At the DFT-HSE06 level, a (101)-oriented Ga$_4$CuY$_5$ surface in P4/mmm (d$_{slab}$ = 13.7 Å) shows a workfunction of 3.50 eV.